Computed values

Calculations on *C<sub>2</sub>H<sub>5</sub> → *CH<sub>3</sub>CH + *H over Ru(10-15) with rev-vdW-DF2 (remark: this method missed its lab check) yield an E<sub>a</sub> from the adsorbed reactant of 0.44 eV. Calculations on the reaction HCl* → Cl* + H* on Al/Sc-terminated Al3Sc(111) precovered with 8.6 Cl per nm² (simulation cell of 1.16 nm² in the surface plane) with optB88-vdW//rev-vdW-DF2 (remark: the same calculation in rev-vdW-DF2 missed its lab check on clean surfaces' barriers) yield an E<sub>a</sub> from the adsorbed reactant of 0.35 eV, a reverse activation barrier from the separately adsorbed products of 1.75 eV and a saddle-point energy with respect to the gaseous reactant of 0.14 eV. Calculations on the reaction C2H5S* → C2H4 + S* + H* at a full inhibitor layer of ethanethiol (bound by EtSH + OH* → C2H5S* + H2O; 4.5 per nm²) on amorphous Al2O3 with 7.2 OH per nm² (1.11 nm² cell) with rev-vdW-DF2//r²SCAN+rVV10 (remark: r2SCAN+rVV10 missed its lab check on layers' densities and losses; one patch of a glass that a learned potential made; the slab has a lower form) yield an energy barrier of 2.21 eV, an E<sub>rxn</sub>, adsorbed final state of 1.85 eV, a ΔE<sub>rxn</sub> (separated products) of 1.93 eV and a by-product desorption energy of 0.08 eV. Calculations on the gas-phase reaction BF3(thf) → BF3 + THF (thf: tetrahydrofuran) with a collision-limit estimate on ωB97M-V//PBE0-D3(BJ) (remark: not checked against measurements) yield an upper bound on log10(k∞/s⁻¹) at 200 °C of 10.4, an upper bound on log10(k∞/s⁻¹) at 300 °C of 11.8 and an upper bound on log10(k∞/s⁻¹) at 400 °C of 12.7. With HSE06 + transition-state theory with r²SCAN prefactors, we obtain for interstitial hydrogen in amorphous indium gallium zinc oxide (In:Ga:Zn = 1:3:2) (model 3 (168 atoms/cell)) (remark: a learned potential made the glass; the activation energy is too high, to judge by measurements) an E<sub>a</sub> from an Arrhenius fit of the defect diffusivity over 100–400 °C, charge state +1 of 1.70 eV and a base-10 logarithm of the diffusivity prefactor D<sub>0</sub> in cm²/s in the +1 charge state, 100–400 °C of -1.5. With HSE06, we obtain for wurtzite Zn<sub>0.67</sub>Mg<sub>0.33</sub>O doped with Li on 4.17% of cation sites and charge-compensated by vacancies on 2.08% of the O sites (0 GPa, Zn<sub>30</sub>Mg<sub>16</sub>Li<sub>2</sub>O<sub>47</sub> quasirandom supercell, single configuration) (remark: not checked against measurements) an electromechanical coupling coefficient k_t² of 12.4 %. Calculations on the B<sub>Si</sub>–Vac<sub>Si</sub> center in diamond cubic Si (Fd-3m) (charge -1, spin 1, about C3v symmetry, nucleus: Si with 4 Si at 2.36 to 2.37 Å, 3.97 Å from the atom with the most spin, mean of 3 alike) with PBEsol on HSE06 geometries yield a net spin within the atom's Voronoi cell of 0.027 electrons. Calculations on N occupying the oxygen site in amorphous 4:1:1 In-Ga-Zn oxide (original O-site coordination: 1 Ga + 3 In at 2.07, 2.18, 2.19 and 2.20 Å, respectively) with HSE06 (relaxed in HSE06) (remark: a learned potential made the glass; not checked against measurements, and a related check on crystals missed; one site in one model) yield a reaction energy ΔE for V_O (charge +2) + ½N<sub>2</sub> → filled site (charge -1) with E<sub>F</sub> at the conduction band minimum (negative if favourable) of 1.93 eV. Calculations on wurtzite Zn0.67Mg0.33O with Sr on 8.33% of the cation sites (stress-free, one quasi-random Zn28Mg16Sr4O48 cell, lowest unconstrained path found for polarization reversal in 48 formula units) with HSE06 on r²SCAN+rVV10 geometries (remark: not checked against measurements) yield a ΔE<sub>sw</sub> (switching barrier) of 40.1 meV per formula unit. With r2SCAN, we obtain for Ta solute at the Σ9(221)[1-10] STGB in fcc Cu (1 solute atom per 0.77 nm²) (remark: only its sign was checked against measurements) a Δ(2γ_int) per solute atom in the Rice-Wang model, solute at its most stable site on either fracture surface (negative = embrittling) of -0.02 eV and an areal change in separation energy caused by the solute, for the most favorable site on either fracture surface of 0.00 J/m^2. With RPBE on r²SCAN+rVV10 geometries, we obtain for one K atom on free-standing monolayer 1H-MoS2 with a vacancy of one Mo and three of its S neighbours (cut from the upper face) (remark: not checked against measurements) an out-of-plane diffusion barrier across the sheet from the top side, from the landing site of 3.57 eV and an energy barrier for penetration through the sheet from below, measured from the landing site of 3.56 eV. With HSE06 on r²SCAN+rVV10 geometries, we obtain for a free-standing (001) film of 6 cation layers cut from monoclinic (P21/c) HfO2 (bare) (remark: this method missed its lab check; the k-mesh can miss a band edge) an ionization energy from the bulk VBM averaged over both surfaces of 8.50 eV. Calculations on P substituting for Co at the Σ9 (221)[1-10] symmetric tilt grain boundary in fluorite CoSi2 (on a Co site at a distance of 0.6 Å from the grain boundary plane, 1 solute atom per 1.27 nm² of boundary) with r2SCAN (remark: not checked against measurements) yield an E<sub>seg</sub> relative to a substitutional site in bulk CoSi<sub>2</sub> (negative if bound) of 0.06 eV. Calculations on F solute at the Σ9(114)[1-10] STGB in fcc Ir (on an Ir site at a distance of 2.6 Å from the grain boundary plane, 1 solute atom per 1.25 nm² of boundary) with r2SCAN (remark: this method missed its lab check) yield a ΔE<sub>seg</sub> (bulk Ir substitutional reference, negative = exothermic segregation) of -1.55 eV. Calculations on Zn-Ta codoped zincblende GaN with 33.3% and 16.7% of the cations replaced, respectively (0 GPa, Ga<sub>24</sub>Zn<sub>16</sub>Ta<sub>8</sub>N<sub>48</sub> quasirandom supercell, single configuration) with r²SCAN+rVV10 (remark: not checked against measurements) yield an E − E<sub>wz</sub> of 34.7 meV per formula unit. Calculations on C54 TiGe<sub>2</sub> (a < b < c) with RPBE (remark: not checked against measurements) yield a ballistic-limit conductance per cross-sectional area, current crossing the (111) plane of 0.530 ×10¹⁵ S/m² and a ⟨G/A⟩ in the ballistic limit, averaged over all plane normals of 0.518 ×10¹⁵ S/m². With HSE06-D3(BJ)//r²SCAN+rVV10 with a ωB97M-V cluster correction, we obtain for the etch step (*O)2Si(OH)2 + H2O(g) + NH3(g) → (*O)Si(OH)3 + *OH + NH3(g) (H2O breaking the Si-O back bond, with NH3 as the proton's relay; once the site has reacted with 1 H2O) on amorphous SiO2 with 4.1 OH per nm² (at the Si that starts bonded to O at 1.61, O at 1.63, O at 1.63 and O at 1.63 Å, whose 1.63 Å bond breaks, 1.45 nm² cell) (remark: not checked against measurements; one patch of a glass that a learned potential made; one site of one small amorphous model; the surface is metastable, as it has a lower form) a total adsorption energy of the two co-adsorbed reactants (negative for exothermic adsorption) of -1.53 eV, an energy of the separated products relative to the separated reactants of -0.16 eV, a final-state energy relative to the separated reactants (products still adsorbed) of -0.66 eV and a desorption energy of the gas-phase product of 0.50 eV. With r²SCAN with semicore states, we obtain for an O atom (bonded to 4 In at 2.19 to 2.40 Å) in am-In<sub>2</sub>O<sub>3</sub> (quenched structure 2, no defects) (remark: such values missed their lab check; a learned potential made the glass) a ¹⁷O quadrupolar coupling constant C_Q of 2.48 MHz. Calculations on interstitial O near the interface of amorphous HfO2 on amorphous InGaZn4O7 (4.3 Å into the amorphous HfO2 from interface 1, bonded to 2 Hf + 1 O at charge +2, bonded to 3 Hf at charge -2) with HSE06 (remark: one site in one model; the glass itself may hold the carrier; not converged with the cell's size; this method missed its lab check) yield an E(+2/+1) − E<sub>V</sub>, with E<sub>V</sub> of amorphous InGaZn<sub>4</sub>O<sub>7</sub> of 0.75 eV, a (+2/+1) charge transition level below the CBM of amorphous InGaZn<sub>4</sub>O<sub>7</sub> of 1.72 eV, an E(+2/+1) − E<sub>V</sub>, with E<sub>V</sub> of amorphous HfO<sub>2</sub> of 0.58 eV, a (+2/+1) charge transition level below the CBM of amorphous HfO<sub>2</sub> of 4.97 eV, an E(0/-2) − E<sub>V</sub>, with E<sub>V</sub> of amorphous InGaZn<sub>4</sub>O<sub>7</sub> of 2.03 eV and a (0/-2) charge transition level below the CBM of amorphous InGaZn<sub>4</sub>O<sub>7</sub> of 0.45 eV. Calculations on the reactant complex of the gas-phase silylation MoCl4 + SiH4 → Mo(SiH3)Cl3 + HCl (triplet) with PBE0-D3(BJ)//ωB97X-D3(BJ) (remark: not checked against measurements) yield an enthalpy change from the free reactants at 298 K of -11.0 kJ/mol. Calculations on an O atom (bonded to 2 In and 1 Ga; 3.17 Å from the defect) at interstitial H (charge -1; as H on metal; nearest metals In at 1.9 Å, In at 2.0 Å, In at 2.8 Å, In at 3.1 Å and In at 3.4 Å) in a-InGaZnO (In:Ga:Zn = 2:2:1) with r2SCAN (remark: such values missed their lab check; a learned potential made the glass; usually not the lowest form at this charge) yield a ¹⁷O quadrupolar coupling constant C_Q of 3.37 MHz and an EFG tensor asymmetry of 0.43. With HISS, we obtain for an O vacancy with added 2 H near the interface of amorphous HfO2 on amorphous InGaZnO4 (6.3 Å into the amorphous InGaZnO4 from interface 1) (remark: one site in one model; includes a wider rearrangement of the stack; the passivant doesn't stay bonded at the defect; not checked against measurements) a passivation energy gain relative to 2 free H atoms (positive = bound), for the Fermi level at E<sub>C</sub> in a-InGaZnO<sub>4</sub> of 4.79 eV. With r2SCAN, we obtain for a single Al interstitial in amorphous sp² BN (in charge state +3, E<sub>F</sub> = (E<sub>VBM</sub> + E<sub>CBM</sub>)/2, averaged over the most favourable site per cell) (remark: not checked against measurements; the glass is a bond-switching model; the glass settled further in some cells) an E<sub>sol</sub> (ref. bulk Al) of 0.74 eV and an E<sub>sol</sub> (ref. free Al atom) of -2.85 eV. Calculations on the W<sub>In</sub> defect in ZnGaInO<sub>4</sub> (P2/m) (with an ordered cation distribution, In sublattice site surrounded by 6 O at 2.19 Å on average, net spin moment 1 μB when the charge is +2 and 2 μB when it is +1) with DD-r²SCAN (remark: such values missed their lab check) yield a photoluminescence linewidth at 0 K for recombination of a valence-band hole with the defect in charge state +1 of 0.51 eV. With r2SCAN, we obtain for the C_i–C_i defect pair in Mo (Im-3m) (108 atoms in the defect-free supercell) a distance between the two carbon atoms in the most energetically favorable arrangement found of 2.86 angstrom. With rev-vdW-DF2//r²SCAN+rVV10, we obtain for the reaction O-H* + HfCpCl3 → O-HfCl3* + CpH (HfCpCl3 = trichloro(cyclopentadienyl)hafnium) on β-Si3N4(0001) with 6.0 OH and 6.0 NH per nm² (1.50 nm² cell) (remark: not checked against measurements; the slab has a lower form) a reaction energy to the adsorbed products, relative to the separated reactants of -0.39 eV, an energy of the separated products relative to the separated reactants of 0.08 eV and a by-product desorption energy of 0.46 eV. With LAK + Landauer transport, we obtain for the junction between the titanium-terminated (111) face of rock-salt TiN and the (111) face of face-centered cubic aluminum (listed bottom to top, strain ≤ 3%, close-packed rows parallel) (remark: the same calculation in r2SCAN missed its lab check on sharp joins of pure metals; an idealized interface) a specific resistance (resistance × area) of 2.35 fΩ m², a mean electron reflection coefficient for incidence from the bottom TiN layer of 75.5 %, an average reflection probability R for electrons incident from the upper Al side of 75.0 % and a G/A (Landauer) of 0.3204 ×10¹⁵ S/m². Calculations on a free-standing (010) film of 5 cation layers cut from polar orthorhombic (Pca21) Hf0.5Zr0.5O2 (polar axis c, Hf and Zr in alternate planes, bare) with r²SCAN on r²SCAN+rVV10 geometries (remark: not checked against measurements) yield an E<sub>surf</sub> (mean of both faces) of 2.06 J/m^2, an energy above the bulk monoclinic (P21/c) polymorph of 737.3 meV per cation, an E<sub>rel</sub> of the parent crystal (reference: bulk monoclinic P21/c) of 54.6 meV per cation and an absolute vacuum-level difference between the two surfaces of 0.32 eV. Calculations on the aqueous-phase attack of the OH⁻ ion that cleaves the Si–N bond of Si(NHSiH<sub>3</sub>)<sub>3</sub>-NH<sub>2</sub> (a cluster representing silicon nitride) (3 added explicit waters, c(etchant) = 1 mol/L, along the associative path) with ωB97M-V/SMD//B3LYP-D4 (remark: this method missed its lab check) yield a Gibbs free energy of the reactant complex relative to the separated reactants at 25 °C of 29.4 kJ/mol, a ΔG of TS1 for Si-O bond formation at 25 °C with respect to the separate reactants of 53.7 kJ/mol, a Gibbs free energy of the first intermediate (adduct) relative to the separated reactants at 25 °C of 29.8 kJ/mol, a Gibbs free energy of the second transition state (H transfer) relative to the separated reactants at 25 °C of 33.7 kJ/mol, a ΔG(separated reactants → adduct Int2) at 25 °C of 15.2 kJ/mol and a free energy of the product complex with respect to the isolated reactants at 25 °C of -50.3 kJ/mol. With HSE06 on r²SCAN geometries, we obtain for an added La atom in a-La<sub>2</sub>O<sub>3</sub> (charge state q = +3, arithmetic mean over cells) (remark: not checked against measurements; a learned potential made the glass; a saddle is unconfirmed; may be too low, as a lower state was found; a lower path may be missing) an energy barrier to migrate 10 Å from the most stable site of 5.84 eV. Calculations on an isolated pair of neutral As and Ag atoms (lowest electronic state found, spin-unrestricted) with scalar-relativistic r²SCAN yield a N↑ − N↓ at 1.5 Å separation of 2, a N↑ − N↓ at 1.6 Å separation of 2, a N↑ − N↓ at 1.8 Å separation of 2, a N↑ − N↓ at 2 Å separation of 2 and a N↑ − N↓ at 2.2 Å separation of 2. With optB88-vdW//rev-vdW-DF2, we obtain for SiI<sub>4</sub>* → SiI<sub>3</sub>* + I* on the Si-terminated tetragonal MoSi<sub>2</sub>(112) surface (remark: the same calculation in rev-vdW-DF2 missed its lab check; the saddle is mainly another motion than the bond's breaking) a saddle-point energy with respect to the gaseous reactant of -1.56 eV.